Nb1 Se4 W1 (P-6m2, #187) by PBE+D3(BJ) → lattice constant a 3.348 Å, lattice constant c 12.65 Å, density 8.011 g/cm³, mean distance to the nearest neighbour 2.564 Å, mean distance from Se to its 3 nearest neighbours 2.564 Å
Ge1 Hf1 Si1 Ti1 (Pm, #6) by r²SCAN → lattice constant a 5.171 Å, lattice constant b 3.746 Å, lattice constant c 6.784 Å, density 8.266 g/cm³, mean distance to the nearest neighbour 2.569 Å, β of the conventional cell 90.26 °
Bi1 In1 Se1 Te2, 2D slab, bilayer, parallel stacking, Te over Se by PBE+D3(BJ) → lattice constant a 4.228 Å, mean distance to the nearest neighbour 2.961 Å, height between the outermost atoms 16.69 Å, spacing of the two layers' centres 9.764 Å
InTe, sheet, two layers, turned 180°, Te over Te by PBE+D3(BJ) → lattice constant a 4.299 Å, mean distance to the nearest neighbour 2.822 Å, height between the outermost atoms 15.27 Å, spacing of the two layers' centres 9.649 Å